Within a mean-field microkinetic model on optB88-vdW//rev-vdW-DF2 (worse than guessing on published processes), thermal ALD of Ir on Ir(111) using Ir(EtCp)(CHD) and HCHO (doses: 10 Pa for 2 s then 100 Pa for 10 s, with 5 s purges, chd: 1,3-cyclohexadiene) (remark: this model missed its lab check; the model has no sink for the precursor's carbon, so any that stays limits growth; no growth of Ir, with solid C favoured; that may be false, as this functional puts deposition too far uphill) is found to have a net Ir gain per ALD cycle at a substrate temperature of 200 °C of 0.00 atoms/nm², a net Ir gain per ALD cycle at a substrate temperature of 300 °C of 0.00 atoms/nm² and a net Ir gain per ALD cycle at a substrate temperature of 400 °C of 0.00 atoms/nm².